r2SCAN meta-GGA run on amorphous GaAsSe (atomic ratio Ga:As:Se = 17:48:35) (remark: a learned potential made the glass) finished: dielectric constant κ (static) = 15.0